DFT results

[r²SCAN+U] triclinic WFeMg₂O₆ (P1, no. 1): net moment = 0.4 μB per atom